When a C atom (in C5H5N; bonded to H, N and C, and to Si of the surface) of reacted pyridine (inserted into a surface Si-Si bond) on Si(100)-(2×1), with one F on each dimer atom (coverage 0.85 per nm²) is calculated with r²SCAN ΔSCF on r²SCAN+rVV10 geometries (remark: not checked against measurements; other products may be lower), the core-level C 1s binding-energy shift (relative to C bonded to H, N and C in gaseous pyridine) is -0.08 eV, the initial-state part of the C 1s shift (relative to C bonded to H, N and C in gaseous pyridine) is 2.06 eV and the final-state (screening) part of the C 1s shift (relative to C bonded to H, N and C in gaseous pyridine) is -2.14 eV.

When an O atom (bonded to 3 Ga; 3.82 Å from the defect) at an O vacancy (charge 0; the missing O was bonded to 3 Ga; nearest metals Ga at 1.4 Å, Ga at 1.6 Å, Ga at 2.1 Å, Ga at 3.0 Å and Ga at 3.4 Å) in a-Ga2O3 is calculated with r2SCAN (remark: not checked against measurements; a learned potential made the glass; with the core hole its sign may differ), the initial-state O 1s binding-energy shift (relative to its element's mean in the defect-free film) is -0.29 eV and the initial-state O 1s binding-energy shift (relative to the same atom without the defect) is -0.06 eV.